Simulation summary

reaction Al(N(CH3)2)(EtCp)* → Al(EtCp)* + N(CH3)2* on Al-terminated NiAl(100) by r2SCAN+rVV10//rev-vdW-DF2 (remark: the same calculation in rev-vdW-DF2 missed its lab check; an adsorbate's ring lies on the surface, and has nearly left its metal) => forward activation barrier from the adsorbed reactant 1.10 eV
Al(CH₃)₂Cl* → Al(CH₃)Cl* + CH₃* step on a mixed Al/Ir-terminated IrAl(110) slab carrying 9.8 co-adsorbed F per nm², 1.02 nm² cell by rev-vdW-DF2 (remark: this method missed its lab check on clean surfaces' barriers; the surface itself rearranges; the layer rearranges into a higher form than its reference, and a lower one may exist; an adsorbed state may be short-lived; it may split as it lands; the layer has a lower arrangement that the search missed; the barrier may be too high, as the path starts above the reactants' lowest state; the saddle has no imaginary mode on a rigid slab; the search may have missed a lower arrangement of the layer; may include a further rebuilding of the surface; an earlier saddle may be higher; further bonds break past the saddle) => forward activation barrier from the adsorbed reactant 0.48 eV
surface reaction CO₂(a) → CO(a) + O(a) on Ir(211) at a pre-existing CO coverage of 7.3 nm⁻², 1.09 nm² cell by r2SCAN+rVV10//rev-vdW-DF2 (remark: the same calculation in rev-vdW-DF2 missed its lab check on clean surfaces' barriers; the layer rearranges into a lower form than its reference; the layer has a lower arrangement that the search missed; the barrier may be too high, as the path starts above the reactants' lowest state; counts from the reactant's rearranged layer) => forward activation barrier from the adsorbed reactant 1.03 eV
SiH₂Cl₂* → SiH₂Cl* + Cl* on the Si-terminated tetragonal WSi₂(112) surface with 4.0 N(CH₃)₂/nm² preadsorbed, 1.24 nm² cell by optB88-vdW//rev-vdW-DF2 (remark: the same calculation in rev-vdW-DF2 missed its lab check on clean surfaces' barriers; the barrier may be too high, as the path starts above the reactants' lowest state) => forward activation barrier from the adsorbed reactant 1.11 eV, reverse reaction barrier with respect to separately adsorbed products 1.88 eV, transition-state energy referenced to the vapor-phase reactant 0.65 eV, coverage-induced shift of the transition-state energy from its clean-surface value, both relative to the gas phase 0.63 eV
reaction Co(tmeda)Cl2* → Co(CH3N(CH2)CH2CH2N(CH3)CH3)Cl2* + H* on Co/Si-terminated CoSi(100) precovered with 2.6 N(CH3)2 per nm², 1.56 nm² cell, tmeda: tetramethylethylenediamine by optB88-vdW//rev-vdW-DF2 (remark: the same calculation in rev-vdW-DF2 missed its lab check on clean surfaces' barriers; an adsorbed state may be short-lived; the barrier may be far too high, as the path may not begin at the reactant's lowest pose) => forward activation barrier from the adsorbed reactant 1.64 eV
the reaction HCHO* → CH2* + O* on Mo(110) precovered with 6.2 I per nm², 1.12 nm² cell by optB88-vdW//rev-vdW-DF2 (remark: the same calculation in rev-vdW-DF2 missed its lab check on clean surfaces' barriers) => forward activation barrier from the adsorbed reactant 0.37 eV, reverse reaction barrier with respect to separately adsorbed products 2.09 eV, coverage-induced shift of the transition-state energy from its clean-surface value, both relative to the gas phase 0.89 eV
reaction Si3H8* → SiH3SiH2SiH2* + H* on Si-terminated PtSi(011) (axes b < a < c) precovered with 3.8 CH2CHCH2 per nm², 1.58 nm² cell by optB88-vdW//rev-vdW-DF2 (remark: the same calculation in rev-vdW-DF2 missed its lab check on clean surfaces' barriers; the saddle has no imaginary mode on a rigid slab) => forward activation barrier from the adsorbed reactant 0.86 eV, reverse reaction barrier with respect to separately adsorbed products 1.59 eV, transition-state energy referenced to the vapor-phase reactant 0.20 eV
reaction Ti(cyclo[CCHCHCHCHCH])(C6H6)* → Ti(C6H6)* + cyclo[CCHCHCHCHCH]* on Si/Ti-terminated C54-TiSi2(131) (axes a < b < c) by RPBE//rev-vdW-DF2 => forward activation barrier from the adsorbed reactant 0.69 eV
reaction chd* → cyclo[CH2CHCHCHCHCH]* + H* on Rh(111) precovered with 1.9 (Cp) per nm², 1.57 nm² cell, chd: 1,3-cyclohexadiene by rev-vdW-DF2 (remark: this method missed its lab check on clean surfaces' barriers) => forward activation barrier from the adsorbed reactant 0.35 eV
reaction Ru(cymene)(tmm)* → Ru(cyclo[C(C(CH3)2)CHCHC(CH3)CHCH])(tmm)* + H* on Ru(0001) precovered with 10.1 H per nm², 1.59 nm² cell, cymene: p-cymene, tmm: trimethylenemethane by r2SCAN+rVV10//rev-vdW-DF2 (remark: the same calculation in rev-vdW-DF2 missed its lab check on clean surfaces' barriers; the search may have missed a lower arrangement of the layer) => forward activation barrier from the adsorbed reactant 0.16 eV, coverage-induced shift of the transition-state energy from its clean-surface value, both relative to the gas phase 0.46 eV
Ru(C₂H₅)F₄(a) → RuF₄(a) + C₂H₅(a), RuAl(110), Al/Ru termination by r2SCAN+rVV10//rev-vdW-DF2 (remark: the same calculation in rev-vdW-DF2 missed its lab check; only an estimate, as no saddle converged; the slab's lower magnetic state isn't used) => forward activation barrier from the adsorbed reactant 1.39 eV
reaction Hf(NH2)CpCl3* → Hf(NH2)CpCl2* + Cl* on Hf/N-terminated HfN(100) by RPBE//rev-vdW-DF2 => forward activation barrier from the adsorbed reactant 0.58 eV
decomposition step of surface-bound cyclic CH(SiH₃)CHCHCHCH to cyclic CH(SiH₂)CHCHCHCH plus adsorbed H on Si/Ti-terminated Ti₅Si₃(0001) by optB88-vdW//rev-vdW-DF2 (remark: the same calculation in rev-vdW-DF2 missed its lab check; the program warned about an electronic state; it probably has a faster way to split) => forward activation barrier from the adsorbed reactant 0.38 eV, transition-state energy referenced to the vapor-phase reactant -2.20 eV
the reaction Ta((CH3)3CN)(N(CH3)2)(NH2)* → Ta((CH3)3CN)(HN(CH3)2)(NH)* on N-terminated ε-TaN(10-11) by optB88-vdW//rev-vdW-DF2 (remark: the same calculation in rev-vdW-DF2 missed its lab check) => forward activation barrier from the adsorbed reactant 1.55 eV
dissociation of adsorbed SiH₂F into adsorbed SiH₂ and F on the Co/Si-terminated CoSi₂(110) surface by r2SCAN+rVV10//rev-vdW-DF2 (remark: the same calculation in rev-vdW-DF2 missed its lab check) => forward activation barrier from the adsorbed reactant 0.90 eV
reaction SiI₃OH* → SiI₃* + OH* on Mo/Si-terminated tetragonal MoSi₂(110) by rev-vdW-DF2 (remark: this method missed its lab check) => forward activation barrier from the adsorbed reactant 1.24 eV, transition-state energy referenced to the vapor-phase reactant -1.78 eV
reaction Al(CH3CH(CH2)CH3)2(Cp)* → Al(CH3CH(CH2)CH3)2* + (Cp)* on Al/Cu-terminated θ-CuAl2(101) by optB88-vdW//rev-vdW-DF2 (remark: the same calculation in rev-vdW-DF2 missed its lab check; only an estimate, as no saddle converged) => forward activation barrier from the adsorbed reactant 0.41 eV, transition-state energy referenced to the vapor-phase reactant -1.17 eV
Al(CH₃)₂Cl* → Al(CH₃)Cl* + CH₃* step on a mixed Al/Rh-terminated RhAl(110) slab carrying 5.9 co-adsorbed Cl per nm², 1.01 nm² cell by optB88-vdW//rev-vdW-DF2 (remark: the same calculation in rev-vdW-DF2 missed its lab check on clean surfaces' barriers; the layer rearranges into a higher form than its reference, and a lower one may exist; an adsorbed state may be short-lived; the barrier may be too high, as the path starts above the reactants' lowest state) => forward activation barrier from the adsorbed reactant 0.33 eV
SiHCl₃(ads) → SiHCl₂(ads) + Cl(ads) over Cl-precovered (7.2 per nm²) Ru/Si-terminated RuSi(110) of the CsCl type, 0.97 nm² cell by RPBE//rev-vdW-DF2 (remark: the surface itself rearranges; the layer rearranges into a higher form than its reference, and a lower one may exist; DFT didn't follow the whole path; the reactant is unbound in this method, so this means little) => forward activation barrier from the adsorbed reactant 2.73 eV
reaction C2H2* → 2 CH* on Al-terminated D023-ZrAl3(110) by RPBE//rev-vdW-DF2 => forward activation barrier from the adsorbed reactant 1.15 eV, transition-state energy referenced to the vapor-phase reactant -0.71 eV
the reaction Si2H6* → SiH3SiH2* + H* on Si-terminated NiSi2(111) precovered with 7.8 CO per nm², 1.15 nm² cell by optB88-vdW//rev-vdW-DF2 (remark: the same calculation in rev-vdW-DF2 missed its lab check on clean surfaces' barriers; the surface itself rearranges; the layer rearranges into a lower form than its reference; the layer has a lower arrangement that the search missed; counts from the reactant's rearranged layer; the top may be too high, as its layer is in a higher form than the reactant's; the layer is metastable; only an estimate, as no saddle converged) => forward activation barrier from the adsorbed reactant 0.58 eV
reaction TiF₄* → TiF₃* + F* on Al-terminated Al₃Ti(110) precovered with 7.1 CH₃ per nm², 1.4 nm² cell by r2SCAN+rVV10//rev-vdW-DF2 (remark: the same calculation in rev-vdW-DF2 missed its lab check on clean surfaces' barriers; the surface itself rearranges; the layer rearranges into a lower form than its reference; an adsorbed state may be short-lived; the layer has a lower arrangement that the search missed; counts from the reactant's rearranged layer; the top may be too high, as its layer is in a higher form than the reactant's; the search may have missed a lower arrangement of the layer; the layer is metastable) => forward activation barrier from the adsorbed reactant 0.99 eV
the reaction AlH(CH3)2* → Al(CH3)2* + H* on Al-terminated γ-TiAl(110) precovered with 8.8 Cl per nm², 1.37 nm² cell by optB88-vdW//rev-vdW-DF2 (remark: the same calculation in rev-vdW-DF2 missed its lab check on clean surfaces' barriers; the surface itself rearranges; the layer rearranges into a lower form than its reference; it may split as it lands; the layer has a lower arrangement that the search missed; counts from the reactant's rearranged layer; the top may be too high, as its layer is in a higher form than the reactant's; the search may have missed a lower arrangement of the layer; may include a further rebuilding of the surface; the layer is metastable) => forward activation barrier from the adsorbed reactant 0.63 eV
the reaction Ni(Me-amd)2* → Ni(CH3NC(CH3)NCH2)(Me-amd)* + H* on Ni/Si-terminated NiSi(111) precovered with 2.6 H per nm², 1.54 nm² cell, Me-amd: N,N'-dimethylacetamidinate by RPBE//rev-vdW-DF2 => forward activation barrier from the adsorbed reactant 1.12 eV, transition-state energy referenced to the vapor-phase reactant -0.79 eV, coverage-induced shift of the transition-state energy from its clean-surface value, both relative to the gas phase 0.17 eV